According to DFT-r2SCAN, monoclinic Na2MgSiO4 (Pc) has a 11 component of the elastic stiffness tensor in Voigt notation of 127 GPa, a 12 component of the elastic stiffness tensor in Voigt notation of 35.3 GPa, a 13 component of the elastic stiffness tensor in Voigt notation of 62.2 GPa, a 22 component of the elastic stiffness tensor in Voigt notation of 126 GPa, a 23 component of the elastic stiffness tensor in Voigt notation of 76.3 GPa and a 33 component of the elastic stiffness tensor in Voigt notation of 127 GPa.

At the r²SCAN+rVV10 level, Sn3Se2S2 (C2/m) shows a bulk modulus B of 35 GPa.

At the DFT-r2SCAN level, V6MoIr (Amm2) shows a R at λ = 450 nm of 55 %, a R at λ = 550 nm of 58 %, a R at λ = 633 nm of 62 % and a R at λ = 650 nm of 63 %.

At the DFT-HSE06 level, monoclinic Y3Re2O10 (C2/m) shows a calculated band gap of 1.3 eV.

At the DFT-HSE06 level, tetragonal CaPb4Te5 (I4/mmm) shows a calculated band gap of 1.4 eV.

According to r²SCAN+rVV10, monoclinic K2SmTmTe4 (P2/m) has a nearest-neighbour Tm–Te distance of 3.06 angstrom, a nearest-neighbour Sm–Te distance of 3.13 angstrom and a nearest-neighbour K–Te distance of 3.45 angstrom.

At the r²SCAN+U level, monoclinic Zn2NiSbO6 (P2_1/m) shows an average Bader volume per Zn atom of 9.1 Å^3, an average Bader volume per Ni atom of 7.8 Å^3, an average Bader volume per Sb atom of 8.8 Å^3 and an average Bader volume per O atom of 11.1 Å^3.

At the r²SCAN+rVV10 shifted to the HSE06 gap level, CsBaAs3 (C2/m) shows a calculated E_onset − Eg of 0.14 eV, an energy at which direct absorption first reaches 10 per micrometre of 2.44 eV, an α_dir(589 nm) of 5.9 per μm and a maximum theoretical PV efficiency for a 0.5-micrometer-thick absorber (direct absorption only) of 28.4 %.